Formula  Method  Remark  out-of-plane electronic dielectric constant of the film
film of hafnium silicate (101) on copper (100)  r²SCAN+rVV10  this method missed its lab check  3.77
film of disilicon dinitride oxide (010) on hexagonal cobalt (10-11)  r²SCAN+rVV10  this method missed its lab check  3.27
film of barium fluoride (110) on titanium nitride (100)  r²SCAN+rVV10  this method missed its lab check  2.30
P4/nmm BiOCl(001) on P63/mmc Ti(10-11)  r²SCAN+rVV10  this method missed its lab check  4.76
film of lanthanum oxyorthosilicate (100) on tungsten disilicide (001)  r²SCAN+rVV10  this method missed its lab check  3.68
film of silica on 4H-SiC (0001)  r²SCAN+rVV10  not checked against measurements  2.21
film of yttrium orthoaluminate (001) on nickel disilicide (110)  r²SCAN+rVV10  this method missed its lab check  3.94